Task: estimate the N12 result for MoPO₅ [C2/c, No. 15].
Answer: calculated band gap 0.00 eV